Calculated properties

dissociation of adsorbed RhCl(CO)2 into adsorbed Rh(CO)2 and Cl on C2H5-precovered Rh(111) (5.0 C2H5 per nm²), simulation cell of 1.01 nm² in the surface plane | harmonic transition-state theory on r²SCAN+rVV10//rev-vdW-DF2 (remark: the same calculation in rev-vdW-DF2 missed its lab check on clean surfaces' barriers; the slab's lower magnetic state isn't used; may be too fast, as any rise to the separated fragments isn't counted) | log10(reaction probability per collision from the gas) at 300 °C, site blocking by the layer ignored 0.0